According to TPSS, TiNbCSn (space group P-6m2, No. 187) has an electronic density of states near the Fermi level (within about 0.4 eV) of 0.535 states/eV per atom.
According to AM05, NbCoB2 (space group Pnma) has an electronic density of states near the Fermi level (within about 0.4 eV) of 0.542 states/eV per atom.
At the r2SCAN level, a Si-on-Ge substitution in SrAuCuGe2 (space group I-4m2, No. 119) (1 of 10 replaced) shows a unit cell dimension a of 4.370 Å, a lattice parameter c of 10.39 Å, a mean dopant-site bond length (CN = 5) of 2.457 Å and a ΔV/V (per-atom volumes) of -0.684 %.
According to r2SCAN, Zr3Al2 (100) (space group P42/mnm, No. 136) (7.6 Å slab) has a work function Φ of 3.63 eV.
At the MEAM (force field) level, the (10-10) surface of FeCo3 (space group P-3m1) (10.6 Å film) shows a surface energy σ of 2.01 J m⁻².
According to MACE-MPA-0 (machine-learned potential), an Al-on-Zn substitution (next to 12 Zn) in TaZn7 (space group Fm-3m, No. 225) (1 of 28 replaced) has a substitution energy E_sub of 0.18 eV.
According to PBEsol, CoCu3Al2 (space group C2/m) has a unit cell dimension a of 4.572 Å, a b-axis lattice constant of 2.641 Å, a lattice parameter c of 12.33 Å, a calculated density of 6.771 g cm⁻³, an average nearest-neighbor distance ⟨dNN⟩ of 2.545 Å and a mean Co–neighbor distance (12 nearest neighbors) of 2.577 Å.
According to SOGGA11, a Co-on-Ni substitution in NiCuSn6 (space group R-3, No. 148) (1 of 4 replaced) has an electronic density of states near the Fermi level (within about 0.4 eV) of 0.469 states/eV per atom.
At the HSE06 level, Li4CuNBr2 (100) (space group Immm, No. 71) (7.3 Å slab) shows an electron affinity χ of 2.49 eV.
According to HSE06, a neutral Bi vacancy defect (6-fold site) in graţianite (MnBi2S4) (28-atom cell, chemical potentials of the pure elements) (remark: not the ground state; doubtful: it includes the strain energy of another functional's geometry) has a formation enthalpy of 3.57 eV.
According to MACE-MPA-0 (machine-learned potential), a neutral Ru antisite on the Rh site (next to 12 Rh) in RuRh7 (space group Fm-3m, No. 225) (supercell of 32 atoms, under rhodium-rich conditions) has a formation enthalpy of -0.14 eV.
According to r2SCAN+SOC, a neutral Al vacancy defect (5-fold site) in BaAuAl6 (space group P4/mmm, No. 123) (32-atom simulation cell) has an electronic density of states near the Fermi level (within about 0.4 eV) of 0.267 states/eV per atom.
According to HSE06, HfTa2N (100) (space group P4/nmm, No. 129) (4.9 Å slab) has a theoretical electronic band gap of 0.00 eV.
At the r2SCAN level, a neutral Ge vacancy defect in AgRhGeS4 (space group Imma, No. 74) (28-atom cell, chemical potentials of the pure elements) shows a formation enthalpy of 4.25 eV.
According to LDA, NiC2O4 (space group P21/c) (remark: not the ground state) has a theoretical E_gap (HOMO-LUMO) of 0.000 eV.
According to PBEsol, a (110) thin film of Zr2PdAl (about 11 Å thick, with gallium in place of the outermost aluminum) has an average nearest-neighbor distance ⟨dNN⟩ of 2.835 Å, an out-of-plane distance between the outermost atoms of 8.514 Å and a dNN between a substituted site and the rest of the film of 2.876 Å.